Simulation summary

MACE-MPA-0+D3(BJ) (machine-learned potential) predicts that AlCuF6 (P-3) (-2.4% biaxial strain in the (0001) plane) has an elastic strain energy of 2.660 meV atom⁻¹ and a mean in-plane stress (negative in compression) of -1.591 GPa.

Stillinger-Weber (force field) predicts that β-HgS (+3.6% uniaxial strain along [110], other dimensions held) has an elastic strain energy of 10.19 meV atom⁻¹ and a uniaxial tensile stress (negative in compression) of 3.545 GPa.

GFN1-xTB (tight binding) predicts that wurtzite GaAs (P63mc) (+3% biaxial strain in the (11-20) plane, other dimensions held) has an elastic strain energy of 16.98 meV atom⁻¹ and a mean in-plane stress (negative in compression) of 3.523 GPa.

PBEsol gives MgGeO3 (R3) (-1.2% biaxial strain in the (0001) plane) an elastic strain energy of 3.908 meV atom⁻¹ and a mean in-plane stress (negative in compression) of -5.143 GPa.

MACE-MPA-0 (machine-learned potential) gives Zn2Cu4SiGeS8 (C2) (+1% uniaxial strain along [010]) an elastic strain energy of 0.298 meV atom⁻¹ and a uniaxial tensile stress (negative in compression) of 0.513 GPa.

PBEsol predicts that Fe4Co4PtNi (Amm2) (-4.5% uniaxial strain along [001]) (remark: doubtful) has an elastic strain energy of 10.01 meV atom⁻¹.

PBEsol gives SnHgAg2Se4 (Pmn2_1) (+3% uniaxial strain along [010]) an elastic strain energy of 2.865 meV atom⁻¹ and a uniaxial tensile stress (negative in compression) of 1.161 GPa.

GAM predicts that Ga5As2Sb3 (I-4m2) (+1.6% uniaxial strain along [110]) has an elastic strain energy of 1.177 meV atom⁻¹ and a uniaxial tensile stress (negative in compression) of 0.958 GPa.

MACE-MPA-0 (machine-learned potential) gives CaMn2P2 (I4/mmm) (+1% biaxial strain in the (001) plane, other dimensions held) an elastic strain energy of 2.541 meV atom⁻¹ and a mean in-plane stress (negative in compression) of 2.682 GPa.

PET-OMat-S (machine-learned potential) predicts that BiSc4Se3 (Pmmm) (+1.2% uniaxial strain along [010]) has an elastic strain energy of 1.442 meV atom⁻¹ and a uniaxial tensile stress (negative in compression) of 1.698 GPa.

rev-vdW-DF2 gives InSb3S2Te4 (Pm) (-2% biaxial strain in the (001) plane) an elastic strain energy of 4.992 meV atom⁻¹ and a mean in-plane stress (negative in compression) of -1.369 GPa.

PET-OMAD-S (machine-learned potential) gives Mo9Ta3W4 (Pm-3m) (+0.8% biaxial strain in the (110) plane) an elastic strain energy of 2.363 meV atom⁻¹ and a mean in-plane stress (negative in compression) of 2.928 GPa.

rigid-ion Morse (force field) gives hexagonal Gd2O3 (+1.8% shear strain between [11-20] and [1-100]) an elastic strain energy of 0.345 meV atom⁻¹ and a tangential stress of 0.418 GPa.

PET-OMAD-S (machine-learned potential) gives GeSi4C2 (R3m) (+1.5% biaxial strain in the (0001) plane) an elastic strain energy of 4.288 meV atom⁻¹ and a mean in-plane stress (negative in compression) of 3.089 GPa.

PET-OMAD-S+D3(BJ) (machine-learned potential) gives Al2SeSCl2 (Pm) (-1.2% uniaxial strain along [010]) an elastic strain energy of 0.757 meV atom⁻¹ and a uniaxial tensile stress (negative in compression) of -0.897 GPa.

LAK predicts that Bi2O2Se (I4/mmm) (+2.25% shear strain between [001] and [100]) has an elastic strain energy of -0.136 meV atom⁻¹ and a tangential stress of -0.065 GPa.

CHGNet 0.3.0 (machine-learned potential) predicts that B11 AuTi (P4/nmm) (-1.6% uniaxial strain along [001]) (remark: doubtful: it relaxed to a cell whose proportions differ from the given one's by over 8%) has an elastic strain energy of 1.227 meV atom⁻¹ and a uniaxial tensile stress (negative in compression) of -1.436 GPa.

r2SCAN gives K2CsAsO4 (I-42m) (+0.5% uniaxial strain along [110]) an elastic strain energy of 0.014 meV atom⁻¹ and a uniaxial tensile stress (negative in compression) of 0.076 GPa.

r2SCAN gives MgZrPt4Ga2 (Amm2) (+3% biaxial strain in the (001) plane, other dimensions held) (remark: doubtful) an elastic strain energy of 31.80 meV atom⁻¹.

r2SCAN gives MoW3O12 (Pmmm) (+0.8% biaxial strain in the (010) plane) an elastic strain energy of 2.281 meV atom⁻¹ and a mean in-plane stress (negative in compression) of 3.549 GPa.

r2SCAN gives tetragonal Ru2Sr3O7 (+2% biaxial strain in the (110) plane, other dimensions held) (remark: doubtful) an elastic strain energy of 11.11 meV atom⁻¹.

PBEsol gives Ga6P2AsSb3 (P3m1) (+2% biaxial strain in the (0001) plane) an elastic strain energy of 8.231 meV atom⁻¹ and a mean in-plane stress (negative in compression) of 2.560 GPa.

PET-OMat-S (machine-learned potential) predicts that Mn2CoIn (F-43m) (+2.4% biaxial strain in the (001) plane) has an elastic strain energy of 2.731 meV atom⁻¹ and a mean in-plane stress (negative in compression) of 1.925 GPa.

r2SCAN gives chalcopyrite SnCdAs2 (+3% biaxial strain in the (001) plane, other dimensions held) an elastic strain energy of 17.37 meV atom⁻¹ and a mean in-plane stress (negative in compression) of 3.186 GPa.

PET-OMat-S (machine-learned potential) predicts that In2PdLaSi (I4mm) (+1.8% shear strain between [001] and [100]) has an elastic strain energy of 0.909 meV atom⁻¹ and a tangential stress of 0.720 GPa.

PET-OMat-S (machine-learned potential) predicts that CoRhMnGe (F-43m) (+2% uniaxial strain along [111]) has an elastic strain energy of 3.495 meV atom⁻¹ and a uniaxial tensile stress (negative in compression) of 4.199 GPa.

rev-vdW-DF2 predicts that Ge2TeSe (P4/mmm) (-0.5% uniaxial strain along [110]) has an elastic strain energy of 0.363 meV atom⁻¹ and a uniaxial tensile stress (negative in compression) of -0.850 GPa.

MACE-MPA-0 (machine-learned potential) gives In4Au5AgSb4 (P-1) (+1.5% biaxial strain in the (100) plane, other dimensions held) an elastic strain energy of 3.998 meV atom⁻¹ and a mean in-plane stress (negative in compression) of 1.619 GPa.

PET-OMat-S (machine-learned potential) gives Ni4ZrSb (F-43m) (+2.4% biaxial strain in the (001) plane, other dimensions held) an elastic strain energy of 15.54 meV atom⁻¹ and a mean in-plane stress (negative in compression) of 7.072 GPa.

MACE-MPA-0 (machine-learned potential) gives Cu2AgIr3 (P3m1) (+1% biaxial strain in the (10-10) plane, other dimensions held) an elastic strain energy of 3.958 meV atom⁻¹ and a mean in-plane stress (negative in compression) of 4.289 GPa.

r²SCAN+D3(BJ) gives Zr2HfS2Te4 (Cm) (+1.2% biaxial strain in the (001) plane) an elastic strain energy of 2.327 meV atom⁻¹ and a mean in-plane stress (negative in compression) of 1.222 GPa.

MEAM (force field) gives NiCoFeMn (R3m) (+1.5% biaxial strain in the (0001) plane) an elastic strain energy of 4.748 meV atom⁻¹ and a mean in-plane stress (negative in compression) of 4.274 GPa.